First-principles data

Compound & Space group & System & observed & Method & Result \\
\hline
C$_3$HfN$_6$Sr & R3, no. 146 & sheared by +1.5% between the [0001] and [1-100] axes & - & PBE0@PBE & calculated bandgap 5.69 eV \\
O$_3$Y$_2$ & R-3c, no. 167 & biaxial ε$_∥$ = -1.6%, (11-20) plane & unstrained O3Y2 (Ia-3): density 5.01 g/cm³ (298 K) & PBE & unit cell dimension a 5.753 Å; c-axis lattice parameter 14.95 Å; ρ 5.177 g/cm³; ⟨d$_{NN}$⟩ 2.227 Å; smallest first-neighbour distance of oxygen 2.226 Å; longest O bond length in the first coordination shell 2.362 Å \\